Q: What does r2SCAN+U+rVV10 give for Na2LiMnBr6 (P1)?
A: The electron m* at 5° relative to [1−10] is 2.9 m₀, the electron m* at 10° relative to [111] is 5.6 m₀ and the electron m* at 24° relative to [11−1] is 29 m₀.